With DFT-r2SCAN, we obtain for PdZnLa₂O₆ in P2₁/c an RMS atomic displacement (Pd, a axis, 298 K) of 0.058 angstrom, a root-mean-square displacement of palladium atoms along b at 298 K of 0.057 angstrom, a √⟨u_c²⟩ of Pd at 298 K of 0.058 angstrom, an RMS atomic displacement (O, a axis, 298 K) of 0.086 angstrom, a root-mean-square displacement of oxygen atoms along b at 298 K of 0.090 angstrom and a √⟨u_c²⟩ of O at 298 K of 0.088 angstrom.
Calculations on Ca2BN2Cl in Pnma with DFT-r2SCAN yield an RMS atomic displacement (N, a axis, 298 K) of 0.104 angstrom, a root-mean-square displacement of nitrogen atoms along b at 298 K of 0.099 angstrom, a √⟨u_c²⟩ of N at 298 K of 0.092 angstrom, an RMS atomic displacement (Cl, a axis, 298 K) of 0.110 angstrom, a root-mean-square displacement of chlorine atoms along b at 298 K of 0.108 angstrom and a √⟨u_c²⟩ of Cl at 298 K of 0.103 angstrom.